DFT results

transition-state theory on optB88-vdW//r2SCAN+rVV10 run on methylated amorphous SiO2 (a model of SiOCH), with 2.8 Si-CH3 and 1.4 OH per nm², bis(cyclopentadienyl)ruthenium adsorbed on a full inhibitor layer of bis(dimethylamino)dimethylsilane (bound by SiMe2(NMe2)2 + H* → SiC4H12N* + C2H7N; 0.7 per nm²), 1.45 nm² cell, gas at 10 Pa (remark: not checked against measurements; one patch of a glass that a learned potential made; the slab may have a lower form; with estimated vibrations) finished: log10 of the equilibrium fractional coverage by the intact molecule at 250 °C, ignoring reactions = -5.4